At the PET-OMat-S (machine-learned potential) level, Ag1 Cr1 S1 Te1 (Cm, no. 8) shows a volume of 22.0 A^3/atom.

According to vdW-DF-cx, ordered CuCl0.5Br0.5 (P4_2cm, no. 101) has a theoretical largest Eg near the Fermi energy of 2.005 eV and a theoretical E_LUMO − E_HOMO of 2.005 eV.

According to r2SCAN meta-GGA, neutral copper on the aluminum site (site 2 of 4) in CuAl7 intermetallic (C2/m, no. 12) (supercell of 24 atoms, under aluminum-rich conditions) has an energy of formation of 0.14 eV.

At the GGA-PBE level, the (010) surface of Na2Bi2S3Te (Cm) (8.3 Å film) shows an E_vac − E_CBM of 3.20 eV.

According to GGA-PBEsol, a (110) film of NiFe (about 10 Å thick, with Al for the outermost Fe) has a net spin moment of 0.99 μB/atom.

According to r2SCAN meta-GGA, O6 Sr1 Te2 (Cmcm, no. 63) has a volume of 14.0 A^3/atom.

Measurements on Sb2Se3 (Pnma) find an electron affinity of 4.15 eV. At the DFT-LDA level, a 2D sheet of rhombohedral Sb2Se3 (1 layer thick) shows an E_vac − E_CBM of 4.95 eV.

At the GGA-PBEsol level, Ta3NbC3 (Cm) shows a D(E) averaged from about 0.4 eV below to about 0.4 eV above EF of 0.324 states/eV per atom.